First-principles data

## low-density a-InGaZnO4 model with ρ = 5.24 g·cm⁻³, Ga atom (bonded to 4 O at 1.79 to 1.89 Å), quenched structure 4, no defects
LAK on r²SCAN geometries results
remark: such values missed their lab check; a learned potential made the glass
quadrupole coupling C_Q of ⁷¹Ga: 15.6 MHz